1. CuGaAl (F-43m): rVV10 electronic density of states near the Fermi level (within about 0.2 eV) 0.320 states/eV per atom, mean Fermi velocity ⟨v_F⟩ 11.31 10⁵ m/s
2. BaAgSn (P4/nmm): SOGGA electronic density of states near the Fermi level (within about 0.2 eV) 0.682 states/eV per atom
3. tetragonal VIr: rMS-RPBEl electronic density of states near the Fermi level (within about 0.2 eV) 1.037 states/eV per atom, mean Fermi velocity ⟨v_F⟩ 4.576 10⁵ m/s
4. Ta₂GaC MAX phase: OFR2 electronic density of states near the Fermi level (within about 0.2 eV) 0.380 states/eV per atom
5. TaMnRh₂ (P4/mmm, no. 123): LDA electronic density of states near the Fermi level (within about 0.2 eV) 0.807 states/eV per atom, mean Fermi velocity ⟨v_F⟩ 4.427 10⁵ m/s, spin polarization ratio near the Fermi energy -27.29 %, max. atomic spin moment m_s 2.030 Bohr magnetons
6. Ba2Ni2SnSbGe4 (Amm2), on the lattice of Ba2Pt2SnSbGe4: mTASK electronic density of states near the Fermi level (within about 0.2 eV) 0.354 states/eV per atom
7. Ge3C (P-3m1), on the lattice of Si3C: PBEsol electronic density of states near the Fermi level (within about 0.2 eV) 0.208 states/eV per atom
8. Ag2GaAl2 (P2/m): r²SCAN electronic density of states near the Fermi level (within about 0.2 eV) 0.350 states/eV per atom, Drude ħω_p (rms average over x, y and z) 6.900 eV, direction-averaged ρλ 10.91 10⁻¹⁶ Ω m²
9. ScMnAsO (P4/nmm), +0.5% biaxial strain in the (001) plane: r²SCAN electronic density of states near the Fermi level (within about 0.2 eV) 0.438 states/eV per atom, spin polarization ratio near the Fermi energy 11.23 %, max. atomic spin moment m_s 3.676 Bohr magnetons, total energy per atom referenced to zero strain 0.416 meV per atom, average in-plane stress (σ_xx + σ_yy)/2 (tensile > 0) 0.812 GPa
10. NbTiMo₂ (Imm2, no. 44), lattice parameters set to NbWMo₂ values: HSE12s electronic density of states near the Fermi level (within about 0.2 eV) 0.706 states/eV per atom, mean Fermi velocity ⟨v_F⟩ 4.665 10⁵ m/s
11. Co₇Ge (Fm3̄m, no. 225): MS-B86bl electronic density of states near the Fermi level (within about 0.2 eV) 0.463 states/eV per atom, spin polarization ratio near the Fermi energy -16.14 %, max. atomic spin moment m_s 1.701 Bohr magnetons
12. NbCo₃S₄ (P4̄3m, no. 215): PBEsol (remark: not the ground state; doubtful: the run may have ended in a false, metastable or unconverged electronic or spin state) electronic density of states near the Fermi level (within about 0.2 eV) 0.929 states/eV per atom, spin polarization ratio near the Fermi energy -41.73 %, max. atomic spin moment m_s 1.666 Bohr magnetons
13. Cu₆InSn (Fm3̄m, no. 225): MS2 electronic density of states near the Fermi level (within about 0.2 eV) 0.269 states/eV per atom
14. CaScSe₂ (P4/mmm, no. 123): r²SCAN electronic density of states near the Fermi level (within about 0.2 eV) 0.427 states/eV per atom, mean Fermi velocity ⟨v_F⟩ 5.515 10⁵ m/s, Drude ħω_p (rms average over x, y and z) 4.091 eV, in-plane Drude plasma frequency 4.143 eV, c-axis unscreened plasma energy 3.985 eV, direction-averaged ρλ 17.66 10⁻¹⁶ Ω m²
15. TiMoSi₃C₅ (P3m1, no. 156), +2% biaxial strain in (0001), no Poisson relaxation: r²SCAN electronic density of states near the Fermi level (within about 0.2 eV) 0.305 states/eV per atom, total energy per atom referenced to zero strain 13.96 meV per atom, average in-plane stress (σ_xx + σ_yy)/2 (tensile > 0) 9.414 GPa
16. Sn2Si3 (R3m), on the lattice of Ge2Si3: AM05 electronic density of states near the Fermi level (within about 0.2 eV) 0.091 states/eV per atom
17. fluorite-type cobalt disilicide (Fm3̄m, no. 225): r²SCAN electronic density of states near the Fermi level (within about 0.2 eV) 0.325 states/eV per atom, mean Fermi velocity ⟨v_F⟩ 7.856 10⁵ m/s, Drude ħω_p (rms average over x, y and z) 6.533 eV, direction-averaged ρλ 9.397 10⁻¹⁶ Ω m²; vs measured: plasma energy 5.8 eV (optical)
18. CuSi (Pm-3m): LDA electronic density of states near the Fermi level (within about 0.2 eV) 0.391 states/eV per atom, mean Fermi velocity ⟨v_F⟩ 12.02 10⁵ m/s
19. Ta₄WMoRu₂ (Amm2, no. 38): LAK electronic density of states near the Fermi level (within about 0.2 eV) 0.258 states/eV per atom
20. HfRuTi2N2 (Pm): r²SCAN electronic density of states near the Fermi level (within about 0.2 eV) 0.487 states/eV per atom, Drude ħω_p (rms average over x, y and z) 3.251 eV, direction-averaged ρλ 15.74 10⁻¹⁶ Ω m²
21. SrNiGe₂ (R3̄m, no. 166): HSE06 electronic density of states near the Fermi level (within about 0.2 eV) 0.254 states/eV per atom, mean Fermi velocity ⟨v_F⟩ 8.398 10⁵ m/s
22. ZrV₂N (P4/nmm, no. 129): AM05 electronic density of states near the Fermi level (within about 0.2 eV) 0.870 states/eV per atom
23. V2PdGa (P4/mmm): r²SCAN electronic density of states near the Fermi level (within about 0.2 eV) 0.881 states/eV per atom, mean Fermi velocity ⟨v_F⟩ 3.454 10⁵ m/s, Drude ħω_p (rms average over x, y and z) 5.431 eV, in-plane Drude plasma frequency 5.831 eV, c-axis unscreened plasma energy 4.527 eV, direction-averaged ρλ 7.496 10⁻¹⁶ Ω m²
24. Mo₂NiRh (Cmmm, no. 65): HSE06 electronic density of states near the Fermi level (within about 0.2 eV) 0.549 states/eV per atom, mean Fermi velocity ⟨v_F⟩ 5.157 10⁵ m/s